crystal & space group & method & result \\
\hline
Cs2KSbBr6 & P21/c & r2SCAN+rVV10 & ⟨q$_{Bader}$⟩(Cs) 0.86 e; ⟨q$_{Bader}$⟩(K) 0.83 e; ⟨q$_{Bader}$⟩(Sb) 1.46 e; ⟨q$_{Bader}$⟩(Br) -0.67 e \\
Gd$_4$Ru$_6$O$_{19}$ & I23 & DFT-r2SCAN & 5d orbital population per Gd atom (occupied states) 1.1; E$_F$-referenced center of mass of the occupied Gd 5d partial DOS -4.14 eV; 4f orbital population per Gd atom (occupied states) 7.1; E$_F$-referenced center of mass of the occupied Gd 4f partial DOS -4.30 eV; 4d orbital population per Ru atom (occupied states) 5.8; E$_F$-referenced center of mass of the occupied Ru 4d partial DOS -4.49 eV \\